At the DFT-PBEsol level, NbIrNiZn (space group I-4m2) shows a calculated energy band gap of 0.00 eV. At the DFT-HSE06 level, CaZnIn (space group I4/mmm) shows a calculated energy band gap of 0.00 eV. At the DFT-PBEsol level, TaNbAsBi (space group Pmm2) shows a calculated energy band gap of 0.00 eV. At the PBEsol+DMFT level, Pb2SnNbO6 (space group R3m) shows a calculated energy band gap of 0.00 eV. At the DFT-PBEsol level, Sr3CaSn2O8 (space group Pm) shows a calculated energy band gap of 2.59 eV. At the M06 level, Ba5MgS6 (space group C2/m) shows a calculated energy band gap of 3.83 eV. According to DFT-HSE06, Ba3Sn2O7 (space group Cmmm) has a calculated energy band gap of 3.43 eV. According to HSE06+D3(BJ), AlInSi2S6 (space group Cm) (uniaxial [100] strain of +2.4%) has a calculated energy band gap of 1.84 eV. At the optB86b-vdW+U level, ordered Si0.5Sn0.5O2 (space group Cmmm) shows a calculated energy band gap of 2.33 eV. According to HISS, Al4BAs3Sb2 (space group R3m) has a calculated energy band gap of 0.00 eV. According to DFT-r2SCAN, HfTiCN (space group P2/m) has a calculated energy band gap of 0.00 eV. According to DFT-HSE06, Ti3Si4C7 (space group R3m) (biaxial ε_∥ = +1%, (10-10) plane) has a calculated energy band gap of 1.39 eV.